Calculated properties

tetragonal LuBiO4 [I41/amd]; HSE (remark: doubtful: the cell is unstable against strain in DFT); modulus of rigidity (Hill average) 32.31 GPa; Hill-averaged Young's modulus 89.34 GPa; elastic constant C11 203.3 GPa; elastic constant C12 52.42 GPa; elastic constant C13 92.62 GPa; elastic constant C33 296.8 GPa
rhombohedral LaCr2AlO6 [R3]; r²SCAN (remark: not the ground state); modulus of rigidity (Hill average) 97.64 GPa; Hill-averaged Young's modulus 251.4 GPa; elastic constant C11 344.9 GPa; elastic constant C12 142.5 GPa; elastic constant C13 124.5 GPa; elastic constant C33 304.3 GPa
rhombohedral Ga4Al3Sb2As5 [R3m]; PET-OMAD-S (machine-learned potential); modulus of rigidity (Hill average) 32.70 GPa; Hill-averaged Young's modulus 82.68 GPa; elastic constant C11 106.8 GPa; elastic constant C12 35.90 GPa; elastic constant C13 30.35 GPa; elastic constant C33 119.5 GPa
orthorhombic La4CSeS [Imma]; PET-MAD-S 1.6 (machine-learned potential); modulus of rigidity (Hill average) 34.92 GPa; Hill-averaged Young's modulus 87.34 GPa; Poisson's ratio (Voigt–Reuss–Hill average) 0.250; polycrystalline longitudinal sound velocity 4.340 km/s; transverse acoustic velocity vT in polycrystalline form 2.504 km/s; Debye temperature derived from elastic moduli 269.7 K